| crystal | case | theory | remark | result |
|---|---|---|---|---|
| amorphous InGaZnO4 | O atom (bonded to 1 In, 1 Ga and 2 Zn; 2.58 Å from the defect) at an O vacancy holding two H (charge 0; as two H on metals; the missing O was bonded to 3 In and 1 Zn; nearest metals Zn at 1.9 Å, In at 2.2 Å, In at 2.2 Å, In at 2.3 Å and Zn at 3.0 Å) | LAK on r2SCAN geometries | such values missed their lab check; a learned potential made the glass | quadrupole coupling C_Q of ¹⁷O 3.31 MHz |
| low quartz (SiO2) | oxygen divacancy, charge +2, atom: Si with 2 O at 1.57 to 1.59 Å and 1 Si at 2.41 Å, 1.3 Å from the defect | PBEsol ΔSCF on r2SCAN geometries | such values missed their lab check; an unsure alignment; the frozen core may make Si's shifts 10 to 20% too large; less sure, as charge may have moved towards the hole | core-level Si 2p binding-energy shift (relative to the perfect crystal) 2.02 eV |